{"compound": "TlSe-type KInS2(101)", "system": "12.6 Å film", "method": "LDA", "remark": "doubtful: it includes the strain energy of another functional's geometry", "surface energy [J/m²]": 0.52}
{"compound": "Cs2La2SSe3", "space_group": "P3m1", "method": "SCAN+rVV10", "remark": "doubtful: it includes the strain energy of another functional's geometry", "formation energy [eV per atom]": -2.11}
{"compound": "Zr4NiGe(100)", "space_group": "I422", "system": "13.0 Å film", "method": "LDA", "work function [eV]": 3.30}
{"compound": "Pt2Cu(0001)", "space_group": "P63/mmc", "system": "6.6 Å film", "method": "PBEsol+SOC", "remark": "doubtful", "density of states within about 0.2 eV of the Fermi level [states/eV per atom]": 1.204}